Formula & Space group & Theory & Result \\
\hline
V2CaO6 & C2/m, #12 & r2SCAN meta-GGA & density of states effective mass for electrons 5.8 mₑ; effective density of states in the conduction band at 300 K 3.5e+20 cm⁻³; ΔE to next CB 0.10 eV; hole effective mass mp* 3.0 mₑ; DOS effective mass m*_DOS (holes) 9.3 mₑ; 300 K effective density of valence-band states NV 7.1e+20 cm⁻³ \\
AlCu2RhSc4 & R-3m, #166 & r2SCAN meta-GGA & incompressibility 101 GPa \\